monoclinic HfO2 (space group P21/c), La on Hf's site, charge +2, spin 3/2, about C1 symmetry by DD-PBE0 on HSE06 geometries (remark: a lower, rearranged state exists) → net spin on all the Hf atoms -0.10 electrons, net spin on all the La atoms 0.04 electrons, net spin on all the O atoms 3.06 electrons